First-principles data

Si2CGe (#160), B on the C site, sublattice concentration 1/16
functional: r2SCAN
density of states within about 0.4 eV of the Fermi level: 0.143 states/eV per atom

HfSiC2 (#156), Ga on the Si site (site 1 of 2), doped with 25% gallium
functional: PBE
remark: doubtful
net spin moment of the cell: 0.318 μB
largest spin moment on one atom: 0.084 μB

indium gallium aluminum arsenide (InGaAlAs3) (#156)
functional: HSE06@PBE
calculated widest gap near the Fermi level: 0.892 eV
calculated gap between filled and empty levels: 0.892 eV

GeSiO4 (Pc), (010) surface, 21.2 Å film
functional: PBE
electron affinity: 5.16 eV

InBPAs (#156)
functional: PBEsol
lattice constant a: 3.713 Å
lattice constant c: 6.393 Å

cobalt nickel silicide (CoNi2Si6) (#71), (001) surface, 22.6-Å-thick slab
functional: LDA
remark: doubtful: it includes the strain energy of another functional's geometry
surface energy: 1.78 J/m²

manganese cobalt oxide (Mn2CoO3) (#71), (001) surface, 17.8-Å-thick slab
functional: PBEsol
density of states within about 0.2 eV of the Fermi level: 0.645 states/eV per atom
spin polarisation near the Fermi level: -9.34 %
largest spin moment on one atom: 3.791 μB

cotunnite-type calcium hydride, Sc on the Ca site, sublattice concentration 1/8
functional: PBEsol
remark: doubtful: it includes the strain energy of another functional's geometry
substitution energy: 0.83 eV

magnesium silicide (#225)
functional: PET-OMat-S (machine-learned potential)
longitudinal speed of sound in a polycrystal: 7.869 km/s
transverse speed of sound in a polycrystal: 4.818 km/s
elastic Debye temperature: 569.5 K
experiment: Debye temperature = 450 K

ordered InP0.25As0.75 (#35), neutral P vacancy, 32-atom cell, chemical potentials of the pure elements
functional: r²SCAN+D3(BJ)
remark: doubtful: it includes the strain energy of another functional's geometry
formation energy: 3.09 eV

BaZn2Sn2, (100) film, about 7 Å thick, with Rb for the outermost Ba
functional: WC
work function: 3.61 eV

ordered Sc0.6In0.2Al0.2N (#44)
functional: SevenNet-l3i5 (machine-learned potential)
formation energy: -1.28 eV per atom